Simulation summary

compound	space group	functional	result
cubic Mn₂SnS₄	Fd3̄m	DFT (r2SCAN)	minimum Sn–S interatomic distance 2.44 angstrom; minimum Mn–S interatomic distance 2.55 angstrom
tetragonal MgCoGe	P4/nmm	DFT (r2SCAN)	minimum Co–Ge interatomic distance 2.37 angstrom; minimum Mg–Co interatomic distance 2.74 angstrom
monoclinic CoNi₄Rh₂Ir	P2/m	DFT (r2SCAN)	minimum Co–Ni interatomic distance 2.52 angstrom; minimum Ni–Ir interatomic distance 2.55 angstrom; minimum Ni–Rh interatomic distance 2.58 angstrom; smallest rhodium–rhodium separation d_min 2.58 angstrom
orthorhombic Mg₃TiO₂(BO₃)₂	Pmc2₁	DFT (r2SCAN)	minimum B–O interatomic distance 1.34 angstrom; minimum Ti–O interatomic distance 1.79 angstrom; minimum Mg–O interatomic distance 1.99 angstrom